When the point defect V_{Sn}[0] in SnGe5Si2 (space group #156) (32-atom cell, from the pure elements) is calculated with SCAN, the formation energy is 1.76 eV.
We ran r2SCAN on the point defect Pb_{i}[0] in Ag5SnPbO6 (space group #149) (26-atom cell, from the pure elements) and found that its formation energy is 1.05 eV.
When the point defect V_{Mo}[0] in WMoN2 (space group #26) (32-atom cell, from the pure elements) is calculated with optB88-vdW (remark: doubtful: it includes the strain energy of another functional's geometry), the formation energy is 0.43 eV.
When the point defect V_{W}[0] in NbWSe2Te2 (space group #187) (24-atom cell, from the pure elements) is calculated with r2SCAN (remark: doubtful: it includes the strain energy of another functional's geometry), the formation energy is 2.35 eV.
When a neutral Al vacancy in Ga3AlN4 (space group Cmm2) (under +1% of biaxial strain in the (110) plane, 32-atom cell, from the pure elements) is calculated with MACE-MPA-0 (machine-learned potential), the formation energy is 8.30 eV.
When the point defect Se_{S}[0] (site 1 of 2) in Hf3S4Se2 (space group #164) (36-atom cell, from the pure elements) is calculated with PBE (remark: doubtful: it includes the strain energy of another functional's geometry), the formation energy is 0.39 eV.
We ran PBEsol on the point defect V_{N}[0] (next to 4 In and 2 Sc) in ScIn3N4 (space group #221) (32-atom cell, from the pure elements) and found that its formation energy is 1.93 eV.
When a neutral C vacancy (next to 4 Ge) in SiGeC2 (space group P-4m2) (32-atom cell, from the pure elements) is calculated with PET-OMat-S (machine-learned potential), the formation energy is 1.67 eV.
We ran r2SCAN on a neutral Ti vacancy (site 4 of 4) in Ti6CN5 (space group Cmmm) (24-atom cell, from the pure elements) (remark: doubtful: it includes the strain energy of another functional's geometry) and found that its formation energy is 4.59 eV.
When a neutral Nb vacancy in TaNbC2 (space group P-6m2) (32-atom cell, from the pure elements) is calculated with LDA, the formation energy is 5.13 eV.
We ran PBEsol on the point defect Se_{C}[0] in Zr2CSe (space group #166) (28-atom cell, from the pure elements) and found that its formation energy is 1.11 eV.
When the point defect V_{Te}[0] (site 3 of 6) in Bi2SbTe3 (space group #156) (36-atom cell, from the pure elements) is calculated with r2SCAN+D3(BJ) (remark: doubtful: it includes the strain energy of another functional's geometry), the formation energy is 1.93 eV.
When the point defect V_{Mg}[0] in half-Heusler MgPtSb (24-atom cell, from the pure elements) is calculated with PET-MAD-S 1.6 (machine-learned potential), the formation energy is 2.59 eV.
When the point defect V_{N}[0] (site 3 of 3) in Sc3InN4 (space group #47) (32-atom cell, from the pure elements) is calculated with AM05 (remark: doubtful: it includes the strain energy of another functional's geometry), the formation energy is 2.60 eV.
We ran PBE on a neutral In vacancy (next to 1 As and 3 Sb) in In3NAsSb (space group P3m1) (24-atom cell, from the pure elements) and found that its formation energy is 0.75 eV.
We ran PBE on a neutral Si vacancy (site 1 of 2) in GeSi3O8 (space group P2/m) (48-atom cell, from the pure elements) (remark: doubtful: it includes the strain energy of another functional's geometry) and found that its formation energy is 13.72 eV.
When the point defect V_{C}[0] (site 3 of 6) in SnSi5C6 (space group #8) (36-atom cell, from the pure elements) is calculated with revPBE (remark: doubtful: it includes the strain energy of another functional's geometry), the formation energy is 4.08 eV.
When the point defect As_{Ga}[0] in CuPt-ordered InGaAs2 (space group #160) (28-atom cell, from the pure elements) is calculated with PBEsol (remark: doubtful), the formation energy is 1.55 eV.
When the point defect In_{P}[0] (next to 3 Al and 1 In) in In3AlP2Sb2 (space group #160) (32-atom cell, from the pure elements) is calculated with PET-OMat-S+D3(BJ) (machine-learned potential), the formation energy is 1.75 eV.
When the point defect V_{O}[0] in cubic SrTiO3 (space group #221) (40-atom cell, from the pure elements) is calculated with SevenNet-0 (machine-learned potential), the formation energy is 4.93 eV.
When the point defect V_{P}[0] in In4PAs3 (space group #35) (32-atom cell, from the pure elements) is calculated with PET-OMAD-S (machine-learned potential), the formation energy is 2.18 eV.
We ran SevenNet-0 (machine-learned potential) on the point defect V_{Si}[0] (next to 4 Sn) in SiSn (space group #166) (32-atom cell, Si-rich) and found that its formation energy is 0.53 eV.
When the point defect V_{O}[0] in a sheet of SnO (36-atom cell, O-rich) is calculated with r2SCAN (remark: doubtful: it includes the strain energy of another functional's geometry), the formation energy is 4.49 eV.
We ran PBE+D3(BJ) on a neutral Ge vacancy in Ge3N4 (space group I-43d) (28-atom cell, Ge-rich) (remark: doubtful: it includes the strain energy of another functional's geometry) and found that its formation energy is 7.71 eV.
When the point defect V_{Sn}[0] (site 2 of 2) in Sn3GeO8 (space group #65) (24-atom cell, from the pure elements) is calculated with SevenNet-0+D3(BJ) (machine-learned potential), the formation energy is 11.86 eV.
When a neutral Al vacancy (site 1 of 3) in YAl3O6 (space group R3) (40-atom cell, from the pure elements) is calculated with PBE (remark: doubtful: it includes the strain energy of another functional's geometry), the formation energy is 11.19 eV.
We ran PET-OMat-S (machine-learned potential) on the point defect H_{i}[0] in YSi2TaO8 (space group #119) (36-atom cell, from the pure elements) and found that its formation energy is 0.57 eV.
We ran PBE on the point defect V_{As}[0] in BaAg2As2 (space group #139) (25-atom cell, from the pure elements) and found that its formation energy is 0.92 eV.
We ran PET-OMat-S (machine-learned potential) on a neutral Ge-on-Si antisite in GeSiCSn (space group P3m1) (36-atom cell, from the pure elements) and found that its formation energy is 0.40 eV.
When a neutral Sn vacancy in anatase-type SnO2 (space group I41/amd) (30-atom cell, O-rich) is calculated with PBE, the formation energy is 6.77 eV.
When the point defect V_{Hf}[0] in orthorhombic PbHfO3 (space group #55) (40-atom cell, from the pure elements) is calculated with vdW-DF-C09 (remark: doubtful: it includes the strain energy of another functional's geometry), the formation energy is 15.40 eV.
We ran rSCAN on the point defect V_{Zr}[0] in Zr3TiC4 (space group #221) (32-atom cell, from the pure elements) (remark: doubtful: it includes the strain energy of another functional's geometry) and found that its formation energy is 9.54 eV.